Task: estimate the DD-PBE0 on HSE06 geometries result for substitutional Li in C (Fd-3m) (net charge -1, S = 1 spin state, roughly Cs-symmetric) (remark: such values missed their lab check; not corrected for spin contamination; D's sign means little).
Answer: zero-field splitting D (spin-spin part only) 2192 MHz and size of the zero-field splitting E (spin-spin part only) 644 MHz

Task: estimate the r²SCAN result for C on Ga's site with added H near the interface of Al2O3 on GaN(0001) (depth 1.3 Å in the GaN, Ga-polar (0001) face against Al2O3, interface 1) (remark: one site in one model; the passivant doesn't stay bonded at the defect; its depth differs with its charge; not checked against measurements).
Answer: binding energy (positive if bound) relative to a free H atom (Fermi level at the VBM of GaN) 4.30 eV and binding energy (positive if bound) relative to a free H atom (Fermi level at mid-gap of GaN) 3.12 eV

Q: What does r²SCAN give for a Zr atom occupying a Sc lattice site neighboring a F atom occupying an O lattice site in cubic Sc2O3 (most favourable atomic arrangement for each defect charge) (remark: the supercell may bias an open shell's anisotropy; not checked against measurements)?
A: The lowest principal value of the elastic dipole (positive if it expands the crystal) (charge -1, Fermi level at the valence band top) is 9.9 eV, the middle principal value of the elastic dipole (positive if it expands the crystal) (charge -1, Fermi level at the valence band top) is 10.9 eV and the highest principal value of the elastic dipole (positive if it expands the crystal) (charge -1, Fermi level at the valence band top) is 12.6 eV.

Q: What does r²SCAN give for interstitial H at the (-111) twin boundary in monoclinic HfO2 (charge -1e, solute coverage 1/1.32 nm⁻²) (remark: not checked against measurements; no finite-size charge correction; the two grains differ in potential)?
A: The segregation energy from an interstitial site in bulk HfO2 (negative if bound) (most stable site) is -1.62 eV.

Q: What does DFT-LDA give for Ga-doped wurtzite Zn0.67Mg0.33O with Ga on 4.17% of cation sites and charge-compensating vacancies on 2.08% of cation sites (fully relaxed Zn29Mg16Ga2O48 supercell, one special quasi-random structure) (remark: not checked against measurements)?
A: The static permittivity perpendicular to c (at fixed strain) is 7.63 and the static permittivity along c (at fixed strain) is 8.86.

Task: estimate the HSE06 (partly with r2SCAN force constants) + T-matrix and Boltzmann transport result for Bi on In's site in bixbyite In2O3 (Ia-3) (C2-symmetric In site, charge +2, no free-carrier scattering, 1e20 defects/cm³) (remark: the same calculation in r2SCAN missed its lab check on dopants that give free carriers; the defect's scattering is probably a little low).
Answer: mean phonon-defect scattering rate from the force-constant change alone (0.5 THz) 0.0094 ns⁻¹, mean phonon-defect scattering rate from the force-constant change alone (1 THz) 0.15 ns⁻¹, mean phonon-defect scattering rate from the force-constant change alone (1.5 THz) 0.79 ns⁻¹, mean phonon-defect scattering rate from the force-constant change alone (2 THz) 2.7 ns⁻¹, mean phonon-defect scattering rate from the force-constant change alone (3 THz) 23 ns⁻¹ and mean phonon-defect scattering rate from the force-constant change alone (4 THz) 35 ns⁻¹

Task: estimate the DD-r2SCAN result for a P atom occupying a Se lattice site in zincblende ZnSe (F-43m) (net spin moment: 0 μB for charge +1, 1 μB for charge 0) (remark: one vibration describes it poorly; such values missed their lab check).
Answer: effective phonon energy (charge +1, along the +1/0 configuration coordinate) 23 meV, Huang Rhys factor (charge 0, from the geometry of charge +1) 130 and effective phonon energy (charge 0, along the +1/0 configuration coordinate) 19 meV

Task: estimate the optB86b-vdW on r2SCAN geometries result for Sn diffusion by exchange with a vacancy in V2N (P-31m) (replacing vanadium, with a vanadium-site vacancy as its partner) (remark: the same calculation in r2SCAN missed its lab check).
Answer: activation energy of diffusion at a fixed vacancy concentration 2.17 eV

Task: estimate the HSE result for a Sn atom occupying an Al lattice site in wurtzite AlN (charge 0, spin 1/2, about Cs symmetry, nucleus: Al with 4 N at 1.89 to 1.90 Å, 5.22 Å from the atom with the most spin) (remark: this charge is never the stable one; rough, as it's sensitive to the k-mesh; the isotropic part lacks core polarization).
Answer: principal ²⁷Al hyperfine value (smallest in size) 9.49 MHz, principal ²⁷Al hyperfine value (middle in size) 9.72 MHz and principal ²⁷Al hyperfine value (largest in size) 10.6 MHz

Q: What does HSE06-D3(BJ)//r2SCAN+rVV10 give for the etch step SF4(g) → F (on 1 Al) + SF3 (on 1 O) (SF4 breaking its S-F bond) on bare amorphous Al2O3 (1.11 nm² cell) (remark: not checked against measurements; one patch of a glass that a learned potential made)?
A: The reaction energy (from the separated reactants to the product) is -2.13 eV.

Task: estimate the r²SCAN result for P substituting for Si at the coincidence interface of tetragonal MoSi2(110) with Ti(0001) (Γ = 1/0.71 atoms/nm², 4:9 interface supercell, twisted by 0.1°, Ti lattice strained 2.8% and 2.5%) (remark: this method missed its lab check; an idealized interface, with no sites tried inside the Ti; a lower structure may exist; a lower, rearranged form isn't counted; the conductor would break within itself first).
Answer: Rice-Wang change in the work of separation per solute atom (negative if embrittling) (solute on the MoSi2 fracture surface) 0.46 eV and change in the work of separation per area (solute on the MoSi2 fracture surface) 0.10 J/m²

Task: estimate the r²SCAN result for an extra Ti atom in silicon-rich hydrogenated amorphous silicon nitride (SiN:H) with 13% H (charge +3, mean over cells' lowest sites) (remark: the glass is a bond-switching model; the guest binds to a flaw of the glass in some cells).
Answer: net spin moment 1 μB